Crystal  Case  Method  Remark  Result
orthorhombic (Pca2_1) Hf<sub>0.5</sub>Zr<sub>0.5</sub>O<sub>2</sub>(001) ferroelectric capacitor with Hf-terminated HfN(111) electrodes at zero bias  8 cation planes thick, ordered alloy, rock-salt HfN strained to fit the film, abrupt single-domain model, polarization counted from cubic fluorite, polarized from bottom to top, with one O moved from the film's outermost layer into the electrode at the bottom interface, one per 79 Å², neutral cell  r2SCAN+rVV10  not checked against measurements; the electrode is strained by up to 5.3%; the film became distorted at an interface  distance of the closest zirconium atom from the vacancy site in the optimised geometry 2.13 angstrom; distance of the closest oxygen atom from the vacancy site in the optimised geometry 2.60 angstrom; distance of the closest nitrogen atom from the vacancy site in the optimised geometry 2.64 angstrom; distance of the closest hafnium atom from the vacancy site in the optimised geometry 2.08 angstrom; relaxed O–N nearest-neighbor distance of the moved O 2.17 angstrom; relaxed O–Hf nearest-neighbor distance of the moved O 1.95 angstrom
orthorhombic (Pca2_1) Hf<sub>0.5</sub>Zr<sub>0.5</sub>O<sub>2</sub>(001) ferroelectric capacitor with Ta-terminated TaC(111) electrodes at zero bias  8 cation planes thick, ordered alloy, rock-salt TaC strained to fit the film, abrupt single-domain model, polarization counted from cubic fluorite, polarized from bottom to top, with one O moved from the film's outermost layer into the electrode at the top interface, one per 79 Å², neutral cell  r2SCAN+rVV10  not checked against measurements; an electrode reconstructed; the defect may be spread over several sites  distance of the closest zirconium atom from the vacancy site in the optimised geometry 2.12 angstrom; distance of the closest tantalum atom from the vacancy site in the optimised geometry 2.26 angstrom; distance of the closest oxygen atom from the vacancy site in the optimised geometry 2.16 angstrom; distance of the closest hafnium atom from the vacancy site in the optimised geometry 1.98 angstrom; distance of the closest carbon atom from the vacancy site in the optimised geometry 2.66 angstrom; relaxed O–Ta nearest-neighbor distance of the moved O 2.10 angstrom